DFT results

PBE gives Ti<sub>2</sub>NbTa<sub>2</sub>C<sub>5</sub> [R3m, rhombohedral] ((10-10) plane strained biaxially by -0.5%) a density of states within about 0.2 eV of the Fermi level of 0.308 states/eV per atom, an energy relative to the unstrained cell of 1.109 meV/atom and a mean in-plane stress, positive in tension of -3.139 GPa.
r2SCAN+rVV10 gives Cu2SnGeO4 [Cm] a density of states within about 0.2 eV of the Fermi level of 0.278 states/eV per atom.
LDA (VWN) predicts that HfPd<sub>2</sub>Te<sub>4</sub>Se<sub>2</sub> [P3m1, trigonal] ((0001) plane strained biaxially by +1.6%) has a density of states within about 0.2 eV of the Fermi level of 0.475 states/eV per atom.
PBEsol predicts that HfTa2NbC4 [P2/m] (+4.5% shear strain between [010] and [001]) (remark: doubtful: a label or description may not fit the structure that was computed) has a density of states within about 0.2 eV of the Fermi level of 0.311 states/eV per atom, an energy relative to the unstrained cell of 15.88 meV/atom and a shear stress of 9.966 GPa.
PBE gives AlB2-type WB<sub>2</sub> a density of states within about 0.2 eV of the Fermi level of 0.469 states/eV per atom and a mean Fermi velocity of 7.230 10⁵ m/s.
LDA predicts that Si<sub>4</sub>C<sub>3</sub>Ge [Amm2, orthorhombic] has a density of states within about 0.2 eV of the Fermi level of 0.103 states/eV per atom.
PBEsol predicts that face-centered cubic Au ((001) plane strained biaxially by +4.5%) has a density of states within about 0.2 eV of the Fermi level of 0.297 states/eV per atom and a mean Fermi velocity of 13.29 10⁵ m/s.
PBE gives TiWNi<sub>2</sub> [P4/mmm, tetragonal] a density of states within about 0.2 eV of the Fermi level of 0.966 states/eV per atom, a mean Fermi velocity of 2.906 10⁵ m/s, a largest spin moment on one atom of 0.000 μB and a spin polarisation near the Fermi level of 0.98 %.
LDA predicts that Ag<sub>5</sub>NiSn<sub>2</sub> [Pm, monoclinic] has a density of states within about 0.2 eV of the Fermi level of 0.375 states/eV per atom.
SCAN predicts that TaVN<sub>2</sub> [Pmm2, orthorhombic] has a density of states within about 0.2 eV of the Fermi level of 0.075 states/eV per atom.
PW91 predicts that La<sub>2</sub>Ag<sub>5</sub>Al [R-3m, rhombohedral] has a density of states within about 0.2 eV of the Fermi level of 0.561 states/eV per atom.
PBEsol gives TiVO<sub>4</sub> [Cmmm, orthorhombic] (uniaxial strain ε = -1% along [001]) a density of states within about 0.2 eV of the Fermi level of 0.456 states/eV per atom, a spin polarisation near the Fermi level of 97.55 % and a largest spin moment on one atom of 0.936 μB.
PBE predicts that HfZrNb2N4 [P2/m] (+0.8% biaxial strain in the (001) plane) has a density of states within about 0.2 eV of the Fermi level of 0.347 states/eV per atom.
r2SCAN+rVV10 gives CdSn<sub>2</sub>CuO<sub>4</sub> [Pmm2, orthorhombic] (pressure: 6 GPa) a density of states within about 0.2 eV of the Fermi level of 0.466 states/eV per atom.
PBE predicts that CoPtAl<sub>2</sub> [P4/mmm, tetragonal] (lattice fixed to that of CoNiAl<sub>2</sub>) has a density of states within about 0.2 eV of the Fermi level of 0.391 states/eV per atom, a mean Fermi velocity of 5.649 10⁵ m/s, a spin polarisation near the Fermi level of 7.34 % and a largest spin moment on one atom of 0.701 μB.
PBE gives ZrSiTe [P4/nmm, tetragonal] a density of states within about 0.2 eV of the Fermi level of 0.266 states/eV per atom.